DFT results

Ca$_2$AgTa$_3$O$_{10}$ [No. 119] was studied in r2SCAN, where its mean electron mass equals 0.45 m_e.

BaSrS$_2$ [No. 166] was studied in r2SCAN, where its mean electron mass equals 0.45 m_e.

CuSe$_2$Br [No. 14] was studied in r2SCAN+rVV10, where its mean electron mass equals 1.11 m_e.

Within r2SCAN, CuGaGe2P4 [I-4] is found to have a mean electron mass of 0.22 m_e.